Simulation summary

[CCSD(T)//ωB97X-D3(BJ)] gas-phase ion-pair formation e⁻ + Ta(vinyl)Cl4 → TaCl4⁻ + C2H3⁺ + e⁻ (remark: not checked against measurements; a ground state's spin is unsure): thermochemical threshold energy at 0 K = 9.54 eV
[r2SCAN-D4/SMD//B3LYP-D4 with no outer waters and a literature proton hydration energy] [MoO2F(OH)(H2O)2]/[MoOF(OH)3(H2O)]⁻ couple in aqueous solution (remark: the same calculation in ωB97M-V/SMD missed its lab check; the method's mean absolute error on like measurements is 0.26 V): standard reduction potential vs SHE = -0.48 V
[r2SCAN molecular dynamics] bare a-Al2O3, one impact of a neutral 50 eV Ar atom, normal incidence, aimed 0.1 Å from the highest Al atom, along a line passing 0.10 Å from Al 0.5 Å below the top and 1.69 Å from O at the top, slab at 0 K, depths measured down from the host's highest atom, negative above it (remark: one trajectory, not a mean; a learned potential made the glass): distance from the projectile to its nearest atom (at 39.1 fs) = 2.50 Å, distance from the projectile to its nearest atom (at 65.2 fs) = 3.03 Å, distance from the projectile to its nearest atom (at 89.1 fs) = 3.00 Å, distance from the projectile to its nearest atom (at 113.2 fs) = 3.27 Å, distance from the projectile to its nearest atom (at 136.3 fs) = 3.58 Å
[r2SCAN molecular dynamics] clean Mo(110), one impact of a neutral 50 eV Ar atom, arriving at 90° to the surface plane, directed at a point 0.1 Å from the highest molybdenum atom, line of approach 0.10 Å from top Mo and 1.47 Å from Mo 2.1 Å down from the top, target at 0 K (remark: not checked against measurements; not converged with the k-mesh; one trajectory, not a mean): number of the slab's bonds left broken (between the atoms that remain, after relaxing) = 16, number of new bonds in the slab (between the atoms that remain, after relaxing) = 10
[DFT-PBEsol] tetragonal (P42/nmc) HfO2 with Sr on 3.12% of the cation sites and Mo on 3.12% of the cation sites, stress-free, one quasi-random Hf30SrMoO64 cell (remark: the same calculation in r2SCAN+rVV10 missed its lab check; the tetragonal cell is distorted, and is tetragonal only on average): energy relative to the polar Pca21 phase = 37.0 meV per formula unit
[PBE0-D3(BJ)/SMD//B3LYP-D4] the aqueous cleavage of the Si-Si bond of SiF3-Si(SiH3)(GeH3)2 (a cluster model of SiGe) by HF2⁻, 3 further explicit waters, etchant at 1 mol/L, associative path (remark: this method missed its lab check; the vibrations don't confirm a saddle): Gibbs energy of the third transition state relative to the separated reactants (Si-Si breaks, 25 °C) = 27.5 kJ/mol
[DD-PBE0 + transition-state theory with r2SCAN prefactors] H interstitial in amorphous In-Ta-O (In:Ta = 5:1), mean value over the sites (remark: a learned potential made the glass; not checked against measurements; leaves out hops that are too fast for the theory, which lowers the mean): log10 of the lowest-barrier hop's rate per second (charge +1, the proton moves to another O, at 400 °C) = 8.4
[TASK] H_i near the SiO2/Si(001) interface in model 3, 1.3 Å deep in the amorphous SiO2 measured from interface #1, number of Si bonds 1 for charge +1 e and 1 for charge -1 e (remark: one site in one model; a metastable level in HSE06; its rebonding leaves an atom further out short of a bond; the H stays a proton, with its electrons on the stack's own atoms; the same calculation in HSE06 missed its lab check): transition level above valence band of Si (0/-1) = 0.83 eV
[ωB97M-V/SMD//B3LYP-D4] third intermediate in the aqueous cleavage of the Ge-O bond of Ge(OGeH3)2(OH)-OGeH3 (a cluster model of GeO2) by acid hydrolysis with H3O⁺, 3 further explicit waters, etchant at 1 mol/L, associative path; at this point: adduct: Ge-O Wiberg bond order (bond to the leaving group) = 0.75, intrinsic atomic orbital charge on the central Ge = 1.72 e, intrinsic atomic orbital charge on the leaving O = -0.91 e
[ωB97M-V/SMD//B3LYP-D4] second transition state in the aqueous cleavage of the Si-O bond of Si(OH)3-OSi(CH3)3 (a cluster model of a silylated oxide or low-k film) by HF, 3 further explicit waters, etchant at 1 mol/L, associative path; at this point: H transfer: Si-O Wiberg bond order (bond to the leaving group) = 0.48, intrinsic atomic orbital charge on the central Si = 1.91 e, intrinsic atomic orbital charge on the leaving O = -0.90 e
[DD-PBE0 on HSE06 geometries] HfSiO4 in I41/amd, vanadium (V, which isn't a vacancy) on Hf's site, charge -1, spin 1, about Cs symmetry, nucleus: V with 7 O at 2.01 to 2.28 Å, part of the defect and with the most spin: net spin on the atom (in its Voronoi cell) = 1.898 electrons
[DFT (r2SCAN)] O vacancy near the amorphous La2O3/amorphous HfO2 interface, distance to interface 2 = 5.8 Å, in a-La2O3, La coordination number 4 (remark: one site in one model; shallow levels aren't counted; includes a wider rearrangement of the stack; a lower structure may be missing): stable charge with the Fermi level at the VBM of amorphous La2O3 = 2 e, stable charge with the Fermi level at the CBM of amorphous La2O3 = 0.00 e
[HSE06+D3(BJ) + transition-state theory with a kT/h prefactor] Hf3≡O• dangling bond near the a-HfO2/1L MoS2 interface, 1.4 Å into the amorphous HfO2 from interface 2, total charge 0, reaction: O-H → bare O + H on a nearby anion (remark: one path at one site in one model; not checked against measurements): log10 of the zero-point-corrected forward rate per second (at 125 °C) = 11.0, log10 of the zero-point-corrected forward rate per second (at 400 °C) = 12.0, log10 of the zero-point-corrected reverse rate per second (at 125 °C) = 9.5, log10 of the zero-point-corrected reverse rate per second (at 400 °C) = 11.1
[HISS] rutile SnO2 in P42/mnm, Pd on Sn's site, net spin 0 μB at charge 0 and 1 μB at charge -1 (remark: the carrier changes its orbital on the way; from an extrapolated curve; such barriers missed their lab check, and real ones can be far lower): classical capture barrier from the configuration-coordinate curves (electron capture at charge 0) = 0.02 eV
[DFT (r2SCAN)] amorphous In-Ga-Zn oxide (In:Ga:Zn = 1:1:2), O atom (bonded to 3 In and 1 Zn; 3.98 Å from the defect) at interstitial H (charge +1; as a hydroxyl; nearest metals Zn at 2.4 Å, Zn at 2.6 Å, Zn at 2.8 Å, Ga at 2.9 Å and In at 3.0 Å) (remark: not checked against measurements; a learned potential made the glass; includes a lasting rearrangement of the glass; without the cell's charged background, about 0.2 eV higher per unit of positive charge; with the core hole its sign may differ): initial-state O 1s binding-energy shift (relative to its element's mean in the defect-free film) = -0.15 eV, initial-state O 1s binding-energy shift (relative to the same atom without the defect) = 0.19 eV
[B3LYP-D4/C-PCM] the first transition state in the aqueous cleavage of the Si-Ge bond of Si(GeH3)(OH)2-GeH3 (a cluster model of SiGe) by water, 1 further explicit water, in pure water, direct path with no adduct; at this point: Si-O forms, Si-Ge breaks and H transfer: Si-Ge distance (bond to the leaving group) = 3.297 Å, magnitude of the imaginary frequency = 282 cm-1, Si-O distance (forming bond) = 1.732 Å, angle between the forming bond and the bond to the leaving group = 174 degrees
[PBEsol on r2SCAN geometries] Ni2Al3 in P-3m1, no. 164, Fe atom occupying a Ni lattice site (Fe_Ni) (remark: not checked against measurements): solution energy (against bulk Fe and bulk Ni) = 1.10 eV
[LAK on r2SCAN geometries] amorphous mixed oxide of indium, gallium and zinc in the atomic proportions 5:1:6, O atom (bonded to 1 In and 3 Zn; 2.65 Å from the defect) at interstitial H (charge -1; as a hydroxyl; nearest metals Zn at 2.3 Å, Zn at 2.4 Å, Zn at 2.5 Å, In at 2.9 Å and Zn at 2.9 Å) (remark: such values missed their lab check; a learned potential made the glass; it may ionize in a larger cell; metals trap two of the electrons, and in HSE06 such forms are almost never as stable as charge +1; includes a lasting rearrangement of the glass): quadrupole coupling C_Q of ¹⁷O = -1.50 MHz
[hybrid DFT (HSE06)] an O vacancy with added F near the interface of amorphous La2O3 on amorphous SiO2, 0.5 Å into the amorphous La2O3 from interface 1 (remark: one site in one model; includes a wider rearrangement of the stack; this method missed its lab check): transition level above valence band of amorphous La2O3 (+1/-1) = 3.43 eV
[DFT (r2SCAN)] HfC in Fm-3m, Si migration by the vacancy mechanism, on C's site, paired with a vacancy of C: magnetic moment of Si (in the lowest state) = 0 μB, relaxation volume (in the lowest state) = 12.3 Å³, shortest Si-Hf distance (in the lowest state) = 2.46 Å
[CCSD(T)//ωB97X-D3(BJ)] the gas-phase protolysis GeCl4 + CH3CH(CH3)OH → GeCl3OCH(CH3)2 + HCl: reaction enthalpy at 298 K = 6.3 kJ/mol
[rev-vdW-DF2] clean Au(111), ordered monolayer of the phosphonic acid C12H11O3P (R-PO(OH)2 → RPO3H* + ½ H2, R = biphenyl-4-yl), areal density 3.92 nm⁻², 2-molecule supercell (remark: this kind of calculation missed its lab check; without the herringbone reconstruction): monolayer thickness (from the uncoated surface's top atom to the molecules', not counting H) = 10.6 Å
[rev-vdW-DF2//r2SCAN+rVV10] HfF4(100) surface, ligand transfer F* + SiHCl(CH3)2 → Cl* + SiHF(CH3)2, which hands Cl to a top Hf atom (originally bonded to 6 F), 1.52 nm² supercell (remark: not checked against measurements): energy of the most strongly bound state found (relative to the separated reactants) = -1.09 eV, reaction energy (from the most strongly bound state found to the separated products) = 0.98 eV
[DFT (r2SCAN)] zinc-blende GaSb in F-43m, Zn on Ga's site next to interstitial H, charge 0, C3v symmetry, local vibrational mode: the highest of 2, mainly a stretch of Sb-H (remark: rough, as the stretch pulls hard on its neighbours): harmonic wavenumber = 1912 cm-1, harmonic wavenumber (64-site cell, one k-point) = 1878 cm-1, harmonic wavenumber (D in place of the defect's H) = 1356 cm-1
[DFT (r2SCAN)] S diffusion along the Σ5 (001) twist grain boundary in fcc Ir (remark: this method missed its lab check; may depend on the cell's width): activation energy in the easiest direction minus the bulk's = -0.51 eV, activation energy in the easiest direction minus the bulk's, plus the segregation energy = -2.26 eV
[PBEsol + non-self-consistent spin-orbit coupling on rescaled r2SCAN geometries] Al3Ir in P63/mmc, no. 194, free-standing 0.83 nm thick (10-10) film, 7 atomic planes, both outermost planes Al, [0001] transport at 300 K (remark: not checked against measurements): ballistic conductance per width (Fermi level shifted by -0.2 eV) = 2.56 G₀/nm, ballistic conductance per width (Fermi level shifted by -0.1 eV) = 1.89 G₀/nm, ballistic conductance per width (Fermi level shifted by +0.1 eV) = 1.13 G₀/nm, ballistic conductance per width (Fermi level shifted by +0.2 eV) = 1.77 G₀/nm
[r2SCAN-D4//ωB97X-D3(BJ)] reactant complex (RC) for the abstraction Ga(CH3)3(g) + Br(g) → Ga(CH2)(CH3)2(g) + HBr(g), doublet state (remark: not checked against measurements): enthalpy at 298 K relative to the separated reactants = -138.8 kJ/mol
[one-shot HSE06 on r2SCAN+rVV10 orbitals and geometries] free-standing (111)-cut slab of CaF₂-type CeO2 (Fm-3m) containing 5 cation planes, pristine surfaces, ε_biaxial = -2% (remark: not checked against measurements; one-shot gaps come out too wide in this compound; the k-mesh can miss a band edge): electron affinity (mean of both faces) = 2.87 eV, calculated band gap (counting any surface states) = 4.52 eV
[DFT (r2SCAN)] amorphous In-Ga-Zn oxide (In:Ga:Zn = 5:1:3), O atom (bonded to 2 In and 1 Ga; 3.39 Å from the defect) at an O vacancy with one H 2.5 Å away (charge -1; as H on metal; the missing O was bonded to 3 In and 1 Zn; the metals nearest to the vacant site are In at 1.6 Å, In at 1.8 Å, Zn at 2.7 Å, In at 2.7 Å and In at 3.3 Å) (remark: not checked against measurements; a learned potential made the glass; metals trap two of the electrons, and in HSE06 such forms are almost never as stable as charge +1; without the cell's charged background, about 0.2 eV higher per unit of positive charge; with the core hole its sign may differ): initial-state O 1s binding-energy shift (relative to its element's mean in the defect-free film) = -0.29 eV, initial-state O 1s binding-energy shift (relative to the same atom without the defect) = -0.18 eV
[RPBE] C segregant at the N-terminated Ir(111)/TiN(111) coincidence interface, interfacial solute density of one atom per 1.02 nm², 16:13 surface cells in coincidence at 13.9°, TiN side strained by 0.8% and 0.8% (remark: the same calculation in r2SCAN missed its lab check; an idealized interface, with no sites tried inside the TiN): Rice-Wang change in the work of separation per solute atom (negative if embrittling) (solute on the TiN fracture surface) = 0.31 eV
[r2SCAN+rVV10] a-SiO2 (normal density, bond-switching model), reaction Si-O + HBr → Si-Br + H-O of one molecule with one Si-O bond, with the unreacted molecule near a typical 1.6 Å bond between the Si to be attacked (4 O neighbors) and the leaving O (2 Si neighbors, bond angle 147°) (remark: the glass is a bond-switching model): Bader charge of the attacked Si = 3.27 e, Bader charge of the leaving O = -1.63 e, Bader charge of the molecule's Br = -0.19 e, Bader charge of the transferred H = 0.21 e
[LAK on r2SCAN geometries] amorphous In-Ga-Zn oxide (In:Ga:Zn = 2:1:3), nearest metal to an H on metal at an O vacancy holding one H (charge -1; with two electrons trapped on metals) (remark: such values missed their lab check; a learned potential made the glass; most sites may ionize in a larger cell; some sites aren't minima in HSE06; some sites include a lasting rearrangement of the glass; most sites are probably less stable than at charge +1): size of the quadrupole coupling C_Q of ⁶⁷Zn (mean over 11 sites where that is Zn) = 23.9 MHz, size of the quadrupole coupling C_Q of ⁶⁷Zn (lowest of 11 sites where that is Zn) = 9.9 MHz, size of the quadrupole coupling C_Q of ⁶⁷Zn (highest of 11 sites where that is Zn) = 38.5 MHz, scatter (1σ) of the size of the quadrupole coupling C_Q of ⁶⁷Zn (over 11 sites where that is Zn) = 8.3 MHz, size of the quadrupole coupling C_Q of ⁶⁷Zn (mean over the 8 sites where it's bonded to 3 O and 1 H) = 24.1 MHz, size of the quadrupole coupling C_Q of ⁶⁷Zn (mean over the 3 sites where it's bonded to 4 O and 1 H) = 23.6 MHz